r2SCAN molecular dynamics run on GaSb (F-43m), recoiling Ga atom, bonded to 4 Sb, 144-atom cell at 0 K, kicked along [1 1 0.17], 28° from pointing at a bonded neighbour, on a line that passes 0.5 Å from the Ga atom 4.3 Å ahead, one trajectory after a recoil of 11.9 eV finished: PKA kinetic energy at t = 657.29 fs = 0.04 eV
HSE06 ΔSCF on HSE06+D3(BJ) geometries run on a-HfO2 on monolayer WS2, O atom (bonded to 2 Hf at 1.89 to 2.07 Å with an angle of 144°; 0.0 Å from the defect's centre; 2.0 Å into the amorphous HfO2 from the interface) at an O dangling bond (backed by one Hf) (charge -1; 2.0 Å into the amorphous HfO2 from the interface) in a stack (remark: atoms' shifts narrowly missed their lab check; one small model of the interface) finished: O 1s BE shift (reference: mean peak position inside the amorphous HfO2, defect absent) = -1.46 eV
r2SCAN+rVV10 run on bare SnO2 rutile (110) surface, C atom (in C5H7O2; bonded to H and 2 C) of reacted acetylacetone (enol) (split into C5H7O2 (on Sn) and H (on O)), adsorbed at an areal density of 0.78/nm² (remark: other products may be lower) finished: bond distance R(C–H) = 1.08 Å, smallest bond length d(C–C) = 1.39 Å, max. C-C bond distance = 1.40 Å, height above the topmost non-hydrogen atom of the adsorbate-free surface = 2.0 Å
rev-vdW-DF2//r2SCAN+rVV10 run on (0001) face of β-Si3N4 bearing 6.0 NH2 and 6.0 NH per 100 Å², reaction N-H* + SiHMe(OEt)2 → N-SiHMe(OEt)* + EtOH (first ligand exchange), 1.50 nm² surface cell (remark: r2SCAN+rVV10 missed its lab check on barriers; a higher saddle may lie on the way) finished: ΔE‡ relative to the adsorbed reactants = 1.26 eV, energy of the transition state with respect to the infinitely separated reactants = 0.60 eV, transition-state energy relative to the adsorbed products = 0.65 eV, overall ΔE‡ including the desorption step (greatest rise from any state to any that follows it) = 1.26 eV
ωB97M-V/SMD//B3LYP-D4 run on aqueous cleavage of the Si-H bond of SiH-H on an edge of a ten-atom cage cut from silicon and capped with H, as on a (100) face (a cluster model of silicon) by HF with H3O⁺, with 3 extra waters treated explicitly, 1 mol L⁻¹ preassembled etchant, direct pathway involving no adduct (remark: this method missed its lab check) finished: in vacuo electronic energy contribution to the free energy of activation at 25 °C = 41.1 kJ mol⁻¹, ΔΔG‡_solv (continuum model, 25 °C) = 0.1 kJ mol⁻¹, zero-point correction to the Gibbs free energy barrier at 25 °C = 1.5 kJ mol⁻¹, ΔH‡_thermal (25 °C, excl. ZPE) = 1.2 kJ mol⁻¹, entropy correction (-TΔS) to the Gibbs activation energy at 25 °C = 54.9 kJ mol⁻¹
r2SCAN+rVV10//rev-vdW-DF2 run on reaction MoCp2Cl2* + O* → Mo(cyclo[CCHCHCHCH])CpCl2* + OH* on Mo(110) precovered with 9.1 O per nm², 1.75 nm² surface supercell (remark: the same calculation in rev-vdW-DF2 missed its lab check on clean surfaces' barriers; the barrier may be far too high, as the path may not begin at the reactant's lowest pose) finished: ΔE‡ from the separately adsorbed reactants = 1.63 eV
rev-vdW-DF2 run on bare Ir(111), ordered monolayer of the thiol C11H25NS (R-SH → RS* + ½ H2, R = 11-aminoundecyl), 5.24 molecules per nm², 1 per cell (remark: not checked against measurements; a thicker slab probably binds a little more strongly) finished: SAM formation energy per molecule vs the unfunctionalized surface and gas-phase precursor (negative if exothermic) = -2.53 eV, SAM formation energy per area vs the unfunctionalized surface and gas-phase precursor (favorable when negative) = -13.3 eV/nm²
LAK on r2SCAN geometries run on amorphous In-Ga-O with In:Ga = 1:2, O atom (bonded to 3 Ga at 1.87 to 2.09 Å), undefected host, quenched structure no. 4 (remark: such values missed their lab check; a learned potential made the glass) finished: ¹⁷O C_Q = 3.48 MHz
HSE06 hybrid DFT run on hexagonal La2O3 (P-3m1), copper incorporated on the lanthanum sublattice (Cu_La), charge +2, spin 1, about C1 symmetry, nucleus: La with 7 O at 2.34 to 2.81 Å, 2.72 Å from the atom with the most spin, mean of 2 alike (remark: a lower, rearranged state exists; the isotropic part lacks core polarization) finished: principal ¹³⁹La hyperfine coupling of smallest magnitude = -5.48 MHz, lanthanum-139 principal hyperfine constant A2 (second largest in magnitude) = -6.20 MHz, largest-magnitude principal value of the ¹³⁹La hyperfine tensor = -7.77 MHz
rev-vdW-DF2 run on solid Os3(CO)10ClH, molecular crystal, space group P-1, 2 formula units per primitive cell (remark: this method missed its lab check on differences between like compounds; melting and decomposition are ignored; this method overstates metal-organics' vapor pressures, on average over tenfold; this functional's sublimation energies depend on the pseudopotentials) finished: decimal logarithm of the saturated vapour pressure in Pa at 0 °C = -0.8, decimal logarithm of the saturated vapour pressure in Pa at 25 °C = 0.8, decimal logarithm of the saturated vapour pressure in Pa at 50 °C = 2.1, decimal logarithm of the saturated vapour pressure in Pa at 100 °C = 4.2, T_sub(P_vap = 1 Torr) = 324 K
r2SCAN meta-GGA run on MgZn7Se8 (F-43m), K on Mg's site, an ordered alloy finished: dNN(K–Se) at q = +1 = 2.90 Å, displacement of K from the lattice site in charge state +1 = 1.17 Å, dNN(K–Se) at q = 0 = 2.79 Å, displacement of K from the lattice site in charge state 0 = 0.56 Å, dNN(K–Se) at q = -1 = 2.84 Å, displacement of K from the lattice site in charge state -1 = 0.28 Å
PBE0-D3(BJ)//ωB97X-D3(BJ) run on homogeneous gas reaction of RuCl2(CO)2 with N2O yielding RuOCl2(CO)2 and N2 by transfer of an oxygen atom (remark: the same calculation in ωB97M-V missed its lab check on transition metals' reaction enthalpies; spin-contaminated; a ground state's spin is unsure) finished: molar reaction enthalpy ΔrH at T = 298 K = -26.4 kJ mol⁻¹
rev-vdW-DF2 on r2SCAN+rVV10 geometries run on amorphous phase of GeS2, reaction S-S + NH3 → S-NH2 + H-S of one molecule with one S-S bond, d(S–S) = 2.02 Å for a single typical bond, attacked S: 1 S, 1 Ge, leaving S: 1 S, 1 Ge, 105° to the bond (remark: barely checked against measurements; a learned potential made the glass; probably about 0.2 eV too low, to judge by coupled cluster on molecules; the highest of 2 saddles) finished: reaction barrier measured from the free molecule and the empty glass = 1.99 eV, E_act with respect to the molecule's most favorable state next to the bond = 2.36 eV
r2SCAN meta-GGA run on amorphous In-Zn oxide (In:Zn = 1:5), O atom (bonded to 1 In and 3 Zn; 3.62 Å from the defect) at an O vacancy (charge +2; the missing O was bonded to 1 In and 3 Zn; nearest metals Zn at 2.2 Å, In at 2.3 Å, Zn at 2.3 Å, Zn at 2.5 Å and Zn at 3.3 Å) (remark: not checked against measurements; a learned potential made the glass; without the cell's charged background, about 0.2 eV higher per unit of positive charge; with the core hole its sign may differ) finished: initial-state O 1s core-level binding energy shift relative to the O average in the defect-free film = 0.29 eV, initial-state ΔBE(O 1s) vs. the same atom without the defect = -0.14 eV
LAK on r2SCAN geometries run on amorphous In-Ga-O with In:Ga = 1:5, O atom (bonded to 3 Ga; 2.72 Å from the defect) at an O vacancy (charge +2; the missing O was bonded to 3 Ga; nearest metals Ga at 1.6 Å, Ga at 2.4 Å, Ga at 3.1 Å, In at 3.3 Å and Ga at 3.6 Å) (remark: such values missed their lab check; a learned potential made the glass; includes a lasting rearrangement of the glass) finished: ¹⁷O C_Q = 5.01 MHz
r2SCAN meta-GGA run on amorphous In-Ga-Zn oxide (In:Ga:Zn = 4:1:1), O atom (bonded to 3 In; 3.95 Å from the defect) at interstitial H (charge -1; as H on metal; nearest metals Zn at 1.7 Å, In at 1.8 Å, Ga at 2.8 Å, In at 3.3 Å and In at 3.4 Å) (remark: not checked against measurements; a learned potential made the glass; usually not the lowest form at this charge; without the cell's charged background, about 0.2 eV higher per unit of positive charge; with the core hole its sign may differ) finished: initial-state O 1s core-level binding energy shift relative to the O average in the defect-free film = -0.05 eV, initial-state ΔBE(O 1s) vs. the same atom without the defect = 0.03 eV
r2SCAN meta-GGA run on amorphous Ga-Zn-O with Ga:Zn = 1:1, Ga atom (bonded to 4 O; 3.62 Å from the defect) at an O vacancy (charge +2; the missing O was bonded to 1 Ga and 2 Zn; nearest metals Zn at 2.5 Å, Zn at 2.5 Å, Ga at 2.8 Å, Ga at 3.1 Å and Ga at 3.4 Å) (remark: not checked against measurements; a learned potential made the glass; includes a lasting rearrangement of the glass; without the cell's charged background, about 0.2 eV higher per unit of positive charge; with the core hole its sign may differ) finished: initial-state Ga 1s core-level binding energy shift relative to the Ga average in the defect-free film = -0.04 eV, initial-state ΔBE(Ga 1s) vs. the same atom without the defect = 0.00 eV
r2SCAN meta-GGA run on interstitial O near the interface of SiO2 on Si(001) (model 2), 1.5 Å into the Si from interface 1, bonded to 2 Si at charge 0, Fermi level at the VBM of Si, against O2 molecules (remark: one site in one model; not checked against measurements) finished: formation energy of the 0 charge state = -4.71 eV
LAK on r2SCAN geometries run on amorphous In-Ga-Zn oxide (In:Ga:Zn = 1:1:4), In atom (bonded to 6 O at 2.10 to 2.48 Å), defect-free, quenched sample 6 (remark: such values missed their lab check, which had only other elements; a learned potential made the glass) finished: indium-115 quadrupolar coupling C_Q = 355 MHz
harmonic transition-state theory on optB88-vdW//rev-vdW-DF2 run on reaction Cu(CH3N(CH3)CH2C(CH3)O)(dmap)* → Cu(dmap)* + CH3N(CH3)CH2C(CH3)O* on Al/Cu-terminated η2-CuAl(001) (axes b < c < a), dmap: 1-dimethylamino-2-propoxide (remark: the same calculation in rev-vdW-DF2 missed its lab check on barriers; the saddle has no imaginary mode on a rigid slab) finished: log10 of the rate constant of the forward reaction in s⁻¹ at 200 °C = 3.9, log10 of the rate constant of the forward reaction in s⁻¹ at 300 °C = 5.4, log10 of the rate constant of the forward reaction in s⁻¹ at 400 °C = 6.5, base-10 logarithm of the per-site reverse rate constant in s⁻¹ at 300 °C and unit coverages = -4.6
HSE06 hybrid DFT run on 4H-SiC, vacancy–sulfur complex (v_C–S_C), 4H polytype, charge +1, spin 1/2, on the hexagonal site of C and the quasi-cubic site of C, about Cs symmetry, nucleus: C with 4 Si at 1.87 to 2.01 Å, 3.46 Å from the atom with the most spin, mean of 2 alike finished: ¹³C hyperfine tensor eigenvalue with the smallest absolute value = 31.1 MHz, principal ¹³C hyperfine coupling constant of intermediate magnitude = 31.4 MHz, principal ¹³C hyperfine coupling constant of largest magnitude = 45.1 MHz, core-polarization contribution to the ¹³C isotropic hyperfine coupling constant = -4.54 MHz
GGA-PBEsol run on BaZrO3 in the perovskite structure with 1 Y and 1 F substituting for Zr and O, respectively, per 8 f.u., lowest-energy configuration found, zero stress, space group Cm, pseudocubic axes with a ≤ b ≤ c (remark: not checked against measurements; includes local shifts around the defects) finished: mean polar off-centring of zirconium along the a axis = 0.014 Å, avg. Zr polar shift ∥ b = 0.001 Å, average c-axis polar displacement of zirconium atoms = 0.001 Å
RPBE//r2SCAN+rVV10 run on amorphous SiO2 with 4.1 × 10¹⁴ OH groups/cm², reaction O-H* + O-Al(OH)2* → (O)2Al(OH)* + H2O (condensation; following O-H* + AlMe3 → O-AlMe2* + CH4 and then O-AlMe2* + H2O → O-AlMe(OH)* + CH4 and then O-AlMe(OH)* + H2O → O-Al(OH)2* + CH4; the grafted Al is bonded to one O and one OH of the surface), 1.45 nm² surface cell (remark: not checked against measurements; one patch of a glass that a learned potential made) finished: barrier height ΔE‡ = 0.61 eV, transition-state energy relative to the adsorbed products = 0.54 eV, overall ΔE‡ including the desorption step (greatest rise from any state to any that follows it) = 1.23 eV
rev-vdW-DF2 run on GaN(10-10) fully covered with Ga–NH2 and N–H groups (one adsorbate per top-layer Ga or N), band of the N-H stretch of hydrogen-bonded NH2 bonded to Ga (one mode per cell) at the reacting site after the step N-H* + SiMe3(NMe2) → N-SiMe3* + HNMe2, 1.0 nm² supercell (remark: the product may have lower forms) finished: ω_harm = 3275 1/cm